DFT results

Q: What does TASK on r2SCAN+rVV10 geometries give for a shorted capacitor of polar (Pca21) Hf0.5Zr0.5O2 (001) between Ti-ended TiN(111) electrodes (8 cation planes thick, ordered alloy, rock-salt TiN strained to fit the film, abrupt single-domain model, polarization counted from cubic fluorite, with 1/2 O removed and 1/2 F added for each outermost cation at its top interface, at the top electrode) (remark: the same calculation in r2SCAN+rVV10 missed its lab check; includes any change in the interface's bonding)?
A: The switching-induced shift of the electron injection barrier (P away from minus toward the electrode) is 0.18 eV.